First-principles data

| Formula | Symmetry | Functional | Result |
|---|---|---|---|
| Sc₆GeTe₃Se₂ | C2/m | r²SCAN | unscreened plasma energy of the conduction electrons 3.30 eV; minimum unscreened plasma energy over polarizations 2.43 eV; lowest volume plasmon energy Ep 17.20 eV; solar absorptance of an opaque sample 59 %; visible transmittance T_vis at a film thickness of 10 nm 48 %; width of the hyperbolic frequency range 0.39 eV |
| hafnium zinc carbide (Hf₃ZnC₂) | P6₃/mmc | r²SCAN | unscreened plasma energy of the conduction electrons 3.76 eV; minimum unscreened plasma energy over polarizations 2.01 eV; lowest volume plasmon energy Ep 16.89 eV; plasmonic figure of merit −ε′/ε″ at 633 nm 0.17; solar absorptance of an opaque sample 47 %; visible transmittance T_vis at a film thickness of 10 nm 44 % |
| intermetallic Ag₅Au₆Ga | Immm | r²SCAN | unscreened plasma energy of the conduction electrons 7.63 eV; minimum unscreened plasma energy over polarizations 7.26 eV; plasmonic figure of merit −ε′/ε″ at 633 nm 3.0; solar absorptance of an opaque sample 18 %; visible transmittance T_vis at a film thickness of 10 nm 48 %; width of the hyperbolic frequency range 0.00 eV |
| Pd2CuZn3 | P-3m1 | r²SCAN | unscreened plasma energy of the conduction electrons 7.24 eV; minimum unscreened plasma energy over polarizations 6.69 eV; lowest volume plasmon energy Ep 12.85 eV; plasmonic figure of merit −ε′/ε″ at 633 nm 3.5; solar absorptance of an opaque sample 20 %; visible transmittance T_vis at a film thickness of 10 nm 56 % |
| yttrium platinum telluride (Y₄PtTe₃) | Cmmm | r2SCAN+rVV10 | unscreened plasma energy of the conduction electrons 2.41 eV; minimum unscreened plasma energy over polarizations 2.00 eV; lowest volume plasmon energy Ep 14.92 eV; solar absorptance of an opaque sample 62 %; visible transmittance T_vis at a film thickness of 10 nm 55 %; width of the hyperbolic frequency range 0.00 eV |
| Hf₂Ru₅B₂Sb | P4/mbm | r²SCAN | unscreened plasma energy of the conduction electrons 2.70 eV; minimum unscreened plasma energy over polarizations 1.53 eV; lowest volume plasmon energy Ep 23.08 eV; solar absorptance of an opaque sample 52 %; visible transmittance T_vis at a film thickness of 10 nm 20 %; width of the hyperbolic frequency range 0.00 eV |
| lanthanum cobalt antimonide (LaCo₂Sb₂) | P4/nmm | r²SCAN | unscreened plasma energy of the conduction electrons 3.65 eV; minimum unscreened plasma energy over polarizations 2.71 eV; lowest volume plasmon energy Ep 15.17 eV; solar absorptance of an opaque sample 51 %; visible transmittance T_vis at a film thickness of 10 nm 35 %; width of the hyperbolic frequency range 0.00 eV |
| intermetallic Mg₈Cu₂In | C2/m | r²SCAN | unscreened plasma energy of the conduction electrons 5.88 eV; minimum unscreened plasma energy over polarizations 5.44 eV; lowest volume plasmon energy Ep 11.10 eV; plasmonic figure of merit −ε′/ε″ at 633 nm 1.8; solar absorptance of an opaque sample 16 %; visible transmittance T_vis at a film thickness of 10 nm 23 % |
| intermetallic Pd₅Au₆Zn | Immm | r²SCAN | unscreened plasma energy of the conduction electrons 5.62 eV; minimum unscreened plasma energy over polarizations 5.07 eV; plasmonic figure of merit −ε′/ε″ at 633 nm 0.41; solar absorptance of an opaque sample 35 %; visible transmittance T_vis at a film thickness of 10 nm 29 %; width of the hyperbolic frequency range 0.00 eV |
| YSc2Rh | Immm | r²SCAN | unscreened plasma energy of the conduction electrons 3.96 eV; minimum unscreened plasma energy over polarizations 3.47 eV; lowest volume plasmon energy Ep 12.37 eV; plasmonic figure of merit −ε′/ε″ at 633 nm 0.15; solar absorptance of an opaque sample 44 %; visible transmittance T_vis at a film thickness of 10 nm 32 % |
| titanium tantalum carbide (Ti₂Ta₂C₃) | C2/m | r²SCAN | unscreened plasma energy of the conduction electrons 2.98 eV; minimum unscreened plasma energy over polarizations 2.81 eV; lowest volume plasmon energy Ep 22.61 eV; solar absorptance of an opaque sample 46 %; visible transmittance T_vis at a film thickness of 10 nm 25 %; width of the hyperbolic frequency range 0.00 eV |
| intermetallic Ca₂Zn₅Sn | Cmcm | r²SCAN | unscreened plasma energy of the conduction electrons 3.89 eV; minimum unscreened plasma energy over polarizations 3.38 eV; lowest volume plasmon energy Ep 12.10 eV; plasmonic figure of merit −ε′/ε″ at 633 nm 0.22; solar absorptance of an opaque sample 36 %; visible transmittance T_vis at a film thickness of 10 nm 25 % |